Simulation summary

## ScBN2 in #156
PBE results
average electronic part of the relative permittivity: 7.620
static refractive index n(0) averaged over directions: 2.760
Δn (ne − no): -0.170

## lithium hydrosulfide in #40, +4.5% shear deformation between [001] and [010]
PW91 results
average electronic part of the relative permittivity: 3.193
static refractive index n(0) averaged over directions: 1.787